formula; space group; system; measured; theory; formation energy [eV/atom]
As2S2Se; R-3m, No. 166; -; -; r²SCAN+D4; -0.04
inverse spinel O4SnZn2; P4322, No. 95; -; -; r2SCAN; -1.73
Al20CeCr2; Fd-3m, No. 227; -; -; r2SCAN; -0.17
Ga2O6Sr3; P21, No. 4; -; -; HSE06+D3; -2.52
BaGa12O19; P63/mmc; -; -; r2SCAN; -2.17
BaMn2O3; Immm, No. 71; -; -; r2SCAN; -2.24
CuMgO2; Cmme, No. 67; -; -; r2SCAN; -1.85
δ-NTa; Fm-3m, No. 225; spin polarization neglected; NTa (phase not stated): formation enthalpy = -59 kcal/mol (298 K); r2SCAN; -0.96
MnN3Na3Sr; P-31m, No. 162; -; -; r2SCAN; -0.42
N3V2Zr2; C2/m, No. 12; -; -; r2SCAN; -1.53
La2WN3; C2/m; -; -; r2SCAN; -1.30
AgNbZr; P4/nmm, No. 129; -; -; r2SCAN; -0.07